DFT results

compound	system	method	remark	principal ²⁷Al hyperfine coupling of smallest magnitude [MHz]	intermediate-magnitude principal value of the ²⁷Al hyperfine tensor [MHz]	largest-magnitude principal value of the ²⁷Al hyperfine tensor [MHz]
wurtzite aluminium nitride	Ge$_{\mathrm{N}}$ center, charge +1, spin 1, about Cs symmetry, nucleus: Al with 3 N at 1.86 to 1.88 Å and 1 Ge at 2.28 Å, 2.28 Å from the atom with the most spin	DFT-HSE06	the isotropic part lacks core polarization	-2.53	-3.26	6.47